RbSbTe$_2$ in No. 160 by r2SCAN meta-GGA -> softest optical mode frequency at q = 0 (negative if unstable) 51.32 cm⁻¹